{"formula": "MnCo", "sg": "Pm-3m", "xc": "r²SCAN", "mean atomic volume [Å³/atom]": 11.5}
{"formula": "Nd1 S3 Tm1", "sg": "No. 11", "xc": "r²SCAN", "remark": "4f levels left out", "band gap pressure coefficient [meV/GPa]": -37.3, "calculated volumetric deformation potential of the energy gap [eV]": 3.11, "calculated logarithmic volume derivative of the minimum direct bandgap [eV]": 3.11, "bulk modulus of elasticity [GPa]": 83.3}